- monoclinic C12H6N2O2S2 (P21/c): r2SCAN+rVV10 incompressibility 17 GPa
- tetragonal MnNi2Pt9 (P4/mmm): r2SCAN shortest Ni–Pt bond length 2.69 Å, distance between nearest platinum atoms 2.72 Å, shortest Mn–Pt bond length 2.74 Å
- orthorhombic Sr4ZnGa3 (Imm2): r2SCAN 3d orbital population per Zn atom (occupied states) 10, occupied Zn 3d band center relative to the Fermi level -7.25 eV, 4s orbital population per Ga atom (occupied states) 1.5, occupied Ga 4s band center relative to the Fermi level -5.82 eV, 4p orbital population per Ga atom (occupied states) 3.0, occupied Ga 4p band center relative to the Fermi level -1.38 eV
- TiVCo2 (P4/mmm): r2SCAN V quadrupolar coupling magnitude 0.328 MHz, highest NQR transition frequency for V 0.070 MHz, V_zz at the Co nucleus -0.32 ×10²¹ V/m², asymmetry parameter η of the Co EFG tensor 0.00, Co quadrupolar coupling magnitude 3.23 MHz, highest NQR transition frequency for Co 0.692 MHz
- monoclinic BiMg2O4 (C2/m): r2SCAN density of states at the Fermi level 0.18 per eV per atom
- HgC4N2H4Br2 (C2/m): HSE06 calculated min. direct gap 3.43 eV, calculated band gap with SOC 3.02 eV, calculated smallest direct gap including spin–orbit coupling (SOC) 3.38 eV
- Sr5Zr3F22 (P21212): r2SCAN energy above the convex hull 0.0 meV atom⁻¹, cohesive energy E_c 5.70 eV per atom, mass density 4.63 g cm⁻³
- tetragonal MnPd6Sn (P4/mmm): r2SCAN 5p orbital population per Sn atom (occupied states) 2.4, occupied Sn 5p band center relative to the Fermi level -4.27 eV